DFT results

According to B3LYP-D4/C-PCM, the aqueous cleavage of the Si-N bond of Si(OSiH3)2(NH2)-NHSiH3 (a cluster model of silicon oxynitride) by acid hydrolysis with H3O⁺ (3 further explicit waters, etchant at 1 mol/L, associative path) (remark: this method missed its lab check; ωB97M-V's Si-N barriers are far below those from measured etch rates) has a Gibbs energy rise at 25 °C (between the two points that set ωB97M-V's barrier) of 29.3 kJ/mol.

At the B3LYP-D4/C-PCM level, the reaction Si(OH)3-SiH3 + F⁻ (Si-Si cleavage, aqueous, Si cluster model) (1 M etchant, 4 more waters treated explicitly, associative channel) (remark: this method missed its lab check) shows a Gibbs energy rise at 25 °C (between the two points that set ωB97M-V's barrier) of 66.7 kJ/mol.

According to B3LYP-D4/C-PCM, Si–Si oxidation in SiH2(OH)–SiH(SiH3)2 (Si cluster model) by CH3COOOH(aq) (explicit solvation by 3 extra waters, 1 molar etchant, oxidation in more than one elementary step) (remark: this method missed its lab check) has a Gibbs energy rise at 25 °C (between the two points that set ωB97M-V's barrier) of 72.7 kJ/mol.

At the B3LYP-D4/C-PCM level, B-O bond cleavage in [BF2(OH)-OH]⁻ by HF in aqueous solution (with 3 extra water molecules treated explicitly, 1 mol L⁻¹ etchant, via a dissociative pathway) (remark: this method missed its lab check; rough, as its top isn't a saddle) shows a Gibbs energy rise at 25 °C (between the two points that set ωB97M-V's barrier) of 57.8 kJ/mol.

At the B3LYP-D4/C-PCM level, the reaction of the OH⁻ anion with GeH2(OH)–TeGeH3 (model compound for GeTe) that cleaves the Ge–Te linkage in water (3 extra explicit H2O, [etchant] = 1 M, direct route, no adduct) (remark: this method missed its lab check) shows a Gibbs energy rise at 25 °C (between the two points that set ωB97M-V's barrier) of 50.5 kJ/mol.

At the B3LYP-D4/C-PCM level, the aqueous oxidation of the Si-As bond of Si(OH)3-AsH2 (a cluster model of arsenic-doped silicon) by H2O2 (3 further explicit waters, etchant at 1 mol/L, multistep oxidation) (remark: this method missed its lab check) shows a Gibbs energy rise at 25 °C (between the two points that set ωB97M-V's barrier) of 85.4 kJ/mol.

At the B3LYP-D4/C-PCM level, the aqueous cleavage of the Si-O bond of Si(OH)3-OZr(OH)3 (a cluster model of a silicate of Zr) by HF (3 further explicit waters, etchant at 1 mol/L, associative path) (remark: this method missed its lab check; the metal has fewer neighbors than in many solids, so may react far more easily than its film; the metal may hold too few waters; forms with a further bridge, which can be much lower, were left out) shows a Gibbs energy rise at 25 °C (between the two points that set ωB97M-V's barrier) of 80.8 kJ/mol.

At the B3LYP-D4/C-PCM level, the wet-etch step in which aqueous HF2⁻ cleaves Ge(OH)3-H at the Ge-H bond (1 M etchant, 3 more waters treated explicitly, associative channel) (remark: this method missed its lab check; ωB97M-V's barriers for Ge and SiGe are far above those from measured etch rates) shows a Gibbs energy rise at 25 °C (between the two points that set ωB97M-V's barrier) of 125.3 kJ/mol.

At the B3LYP-D4/C-PCM level, the aqueous cleavage of the Si-N bond of Si(OSiH3)(NH2)2-NHSiH3 (a cluster model of silicon oxynitride) by acid hydrolysis with H3O⁺ (3 further explicit waters, etchant at 1 mol/L, associative path) (remark: this method missed its lab check; probably overstates the barrier, as another protonated group would leave first; ωB97M-V's Si-N barriers are far below those from measured etch rates) shows a Gibbs energy rise at 25 °C (between the two points that set ωB97M-V's barrier) of 57.8 kJ/mol.

According to B3LYP-D4/C-PCM, the aqueous reaction Zr(OH)3-OSi(OH)3 + F⁻ (Zr–O cleavage, Zr silicate cluster model) (3 extra explicit H2O, [etchant] = 1 M, incoming ligand coordinates to the metal first) (remark: this method missed its lab check; the metal has fewer neighbors than in many solids, so may react far more easily than its film; the metal may hold too few waters; ωB97M-V's barriers on metals are below measured ones; forms with a further bridge, which can be much lower, were left out) has a Gibbs energy rise at 25 °C (between the two points that set ωB97M-V's barrier) of 46.6 kJ/mol.

According to B3LYP-D4/C-PCM, NH3-assisted hydrolysis of the Si–O bond in the SiO2 cluster model Si(OH)2F-OSiH3 in aqueous solution (1 M etchant, 3 more waters treated explicitly, associative channel) (remark: this method missed its lab check) has a Gibbs energy rise at 25 °C (between the two points that set ωB97M-V's barrier) of 46.8 kJ/mol.

According to B3LYP-D4/C-PCM, HF-induced splitting of In(OH)2(H2O)-OIn(OH)2(H2O) (In2O3 model cluster) at its In–O bond under aqueous conditions (3 extra explicit H2O, [etchant] = 1 M, incoming ligand coordinates to the metal first) (remark: this method missed its lab check; the metal has fewer neighbors than in many solids, so may react far more easily than its film; the metal may hold too few waters; ωB97M-V's barriers on metals are below measured ones; forms with a further bridge, which can be much lower, were left out) has a Gibbs energy rise at 25 °C (between the two points that set ωB97M-V's barrier) of 45.2 kJ/mol.

According to B3LYP-D4/C-PCM, the aqueous cleavage of the Ge-O bond of GeH(GeH3)2-OH (a cluster model of germanium) by F⁻ (1 M etchant, 3 more waters treated explicitly, associative channel) (remark: this method missed its lab check; rough, as its top isn't a saddle) has a Gibbs energy rise at 25 °C (between the two points that set ωB97M-V's barrier) of 86.7 kJ/mol.

According to B3LYP-D4/C-PCM, wet-chemical oxidation of the Si-H bond in Si(OH)3-H with aqueous PAA (peracetic acid) (explicit solvation by 3 extra waters, 1 molar etchant, oxidation in more than one elementary step) (remark: this method missed its lab check) has a Gibbs energy rise at 25 °C (between the two points that set ωB97M-V's barrier) of 79.4 kJ/mol.

According to B3LYP-D4/C-PCM, the aqueous cleavage of the Ga-As bond of Ga(OH)2(H2O)-AsH2 (a cluster model of GaAs) by acid hydrolysis with H3O⁺ (6 further explicit waters, etchant at 1 mol/L, hydrolysis) (remark: this method missed its lab check; the metal has fewer neighbors than in many solids, so may react far more easily than its film; the metal may hold too few waters; ωB97M-V's barriers on metals are below measured ones) has a Gibbs energy rise at 25 °C (between the two points that set ωB97M-V's barrier) of 75.3 kJ/mol.

At the B3LYP-D4/C-PCM level, the aqueous cleavage of the Si-N bond of Si(NH2)2F-NHSiH3 (a cluster model of silicon nitride) by acetic acid (1 M etchant, 3 more waters treated explicitly, associative channel) (remark: this method missed its lab check; probably overstates the barrier, as another protonated group would leave first; ωB97M-V's Si-N barriers are far below those from measured etch rates) shows a Gibbs energy rise at 25 °C (between the two points that set ωB97M-V's barrier) of 47.8 kJ/mol.

At the B3LYP-D4/C-PCM level, the aqueous cleavage of the Si-O bond of Si(CH2Cl)(OH)2-OSiH3 (a cluster model of a low-k film or a silane's monolayer) by HF with H3O⁺ (3 further explicit waters, etchant at 1 mol/L, its parts already together, associative path) (remark: this method missed its lab check) shows a Gibbs energy rise at 25 °C (between the two points that set ωB97M-V's barrier) of 73.2 kJ/mol.

At the B3LYP-D4/C-PCM level, the aqueous cleavage of the Si-O bond of Si(CH2SiH3)(OH)2-OSiH3 (a cluster model of a low-k film or a silane's monolayer) by H3PO4 (1 M etchant, 3 more waters treated explicitly, associative channel) (remark: this method missed its lab check) shows a Gibbs energy rise at 25 °C (between the two points that set ωB97M-V's barrier) of 79.7 kJ/mol.

At the B3LYP-D4/C-PCM level, the reaction of the OH⁻ anion with SiH2(GeH3)–GeH3 (model compound for SiGe) that cleaves the Si–Ge linkage in water (1 M etchant, 3 more waters treated explicitly, associative channel) (remark: this method missed its lab check; ωB97M-V's barriers for Ge and SiGe are far above those from measured etch rates) shows a Gibbs energy rise at 25 °C (between the two points that set ωB97M-V's barrier) of 64.2 kJ/mol.

At the B3LYP-D4/C-PCM level, the aqueous cleavage of the In-N bond of [In(OH)3-NH2]⁻ (a cluster model of InN in an alkali) by acid hydrolysis with H3O⁺ (3 more waters included explicitly, 1 mol dm⁻³ etchant, proceeds by hydrolysis) (remark: this method missed its lab check; the metal has fewer neighbors than in many solids, so may react far more easily than its film; the metal may hold too few waters; ωB97M-V's barriers on metals are below measured ones) shows a Gibbs energy rise at 25 °C (between the two points that set ωB97M-V's barrier) of 44.2 kJ/mol.

According to B3LYP-D4/C-PCM, the wet-etch step in which aqueous NH2OH, reacting through its O, breaks the Si-O bond of Si(OSiH3)(OH)2-OSiH3 (cluster model for SiO2) (1 M etchant, 3 more waters treated explicitly, associative channel) (remark: this method missed its lab check) has a Gibbs energy rise at 25 °C (between the two points that set ωB97M-V's barrier) of 92.7 kJ/mol.

At the B3LYP-D4/C-PCM level, Si–C bond cleavage by aqueous OH⁻ in the low-k organosilicate cluster model Si(OSiH3)(OH)2-CH3 (1 M etchant, 3 more waters treated explicitly, associative channel) (remark: this method missed its lab check; B3LYP-D4 and ωB97M-V disagree, so the saddle may be misplaced) shows a Gibbs energy rise at 25 °C (between the two points that set ωB97M-V's barrier) of 164.8 kJ/mol.

At the B3LYP-D4/C-PCM level, the aqueous cleavage of the Hf-N bond of Hf(NH2)3-NHHf(NH2)3 (a cluster model of a nitrogen-rich nitride of Hf) by F⁻ (3 further explicit waters, etchant at 1 mol/L, a path on which the metal first binds the new group) (remark: this method missed its lab check; the metal has fewer neighbors than in many solids, so may react far more easily than its film; the metal may hold too few waters; ωB97M-V's barriers on metals are below measured ones; forms with a further bridge, which can be much lower, were left out) shows a Gibbs energy rise at 25 °C (between the two points that set ωB97M-V's barrier) of 29.6 kJ/mol.

According to B3LYP-D4/C-PCM, Si–O bond cleavage in Si(NH2)(OH)2-OSiH3 (silicon oxynitride cluster model) by H2O in aqueous solution (neat H₂O, associative path, 3 added explicit H₂O) (remark: this method missed its lab check; probably overstates the barrier, as another protonated group would leave first) has a Gibbs energy rise at 25 °C (between the two points that set ωB97M-V's barrier) of 55.0 kJ/mol.

At the B3LYP-D4/C-PCM level, hydrolysis of the Si–N bond in the silicon nitride cluster model Si(NH2)3-NHSiF3 by water in aqueous solution (neat H₂O, associative path, 3 added explicit H₂O) (remark: this method missed its lab check; probably overstates the barrier, as another protonated group would leave first; ωB97M-V's Si-N barriers are far below those from measured etch rates) shows a Gibbs energy rise at 25 °C (between the two points that set ωB97M-V's barrier) of 86.6 kJ/mol.

According to B3LYP-D4/C-PCM, the aqueous cleavage of the Zr-O bond of Zr(OH)3-OSi(OH)3 (a cluster model of a silicate of Zr) by acid hydrolysis with H3O⁺ (3 more waters included explicitly, 1 mol dm⁻³ etchant, proceeds by hydrolysis) (remark: this method missed its lab check; the metal has fewer neighbors than in many solids, so may react far more easily than its film; the metal may hold too few waters; ωB97M-V's barriers on metals are below measured ones; forms with a further bridge, which can be much lower, were left out) has a Gibbs energy rise at 25 °C (between the two points that set ωB97M-V's barrier) of 60.7 kJ/mol.

According to B3LYP-D4/C-PCM, the aqueous cleavage of the Al-O bond of Al(OH)F(H2O)-OAl(OH)2(H2O) (a cluster model of Al2O3) by HF2⁻ (3 further explicit waters, etchant at 1 mol/L, a path on which the metal first binds the new group) (remark: this method missed its lab check; the metal has fewer neighbors than in many solids, so may react far more easily than its film; the metal may hold too few waters; ωB97M-V's barriers on metals are below measured ones; forms with a further bridge, which can be much lower, were left out) has a Gibbs energy rise at 25 °C (between the two points that set ωB97M-V's barrier) of 34.7 kJ/mol.

At the B3LYP-D4/C-PCM level, Si–N bond rupture upon H3PO4 attack on the silicon nitride model compound Si(NH2)2(OH)-NH2 in aqueous media (1 M etchant, 3 more waters treated explicitly, associative channel) (remark: this method missed its lab check; ωB97M-V's Si-N barriers are far below those from measured etch rates) shows a Gibbs energy rise at 25 °C (between the two points that set ωB97M-V's barrier) of 32.9 kJ/mol.

At the B3LYP-D4/C-PCM level, the breaking of the Si-N bond of the SiN_x model cluster Si(NH2)F2-N(SiH3)2 by the HF/H3O⁺ pair in water (associative mechanism, 3 additional explicit waters, preformed etchant complex at 1 mol/L) (remark: this method missed its lab check; probably overstates the barrier, as another protonated group would leave first; ωB97M-V's Si-N barriers are far below those from measured etch rates) shows a Gibbs energy rise at 25 °C (between the two points that set ωB97M-V's barrier) of 31.8 kJ/mol.

According to B3LYP-D4/C-PCM, the zirconium silicate model compound Si(OH)3-OZr(OH)3 undergoing Si–O cleavage by HF combined with H3O⁺ in aqueous medium (associative mechanism, 3 additional explicit waters, preformed etchant complex at 1 mol/L) (remark: this method missed its lab check; the metal has fewer neighbors than in many solids, so may react far more easily than its film; the metal may hold too few waters; forms with a further bridge, which can be much lower, were left out) has a Gibbs energy rise at 25 °C (between the two points that set ωB97M-V's barrier) of 65.5 kJ/mol.

According to B3LYP-D4/C-PCM, the aqueous cleavage of the Si-H bond of Si(SiH3)3-H (a cluster model of silicon) by F⁻ with NH4⁺ (associative mechanism, 3 additional explicit waters, preformed etchant complex at 1 mol/L) (remark: this method missed its lab check) has a Gibbs energy rise at 25 °C (between the two points that set ωB97M-V's barrier) of 113.1 kJ/mol.

At the B3LYP-D4/C-PCM level, the Si-O bond-breaking reaction in wet etching of As-doped oxide (modeled as a SiF3-OAs(OH)2 cluster) by aqueous OH⁻ (1 M etchant, 3 more waters treated explicitly, associative channel) (remark: this method missed its lab check) shows a Gibbs energy rise at 25 °C (between the two points that set ωB97M-V's barrier) of 61.2 kJ/mol.